InN₅Sc₃Y (Imm2) by PET-OMAD-S (machine-learned potential) → Hill shear modulus 123.7 GPa, Young's modulus E in the Hill approximation 303.4 GPa, Poisson's ratio from the Hill-averaged bulk and shear moduli 0.226, longitudinal wave speed c_L in a polycrystal 7.886 km s⁻¹, transverse elastic wave velocity in the polycrystal 4.691 km s⁻¹, θ_D from elastic constants 674.1 K
Al₄Ru₂Sc₃Ti₃ (I4/mmm), strained +6.75% in shear between [100] and [001] by HSE → calculated band gap 0.00 eV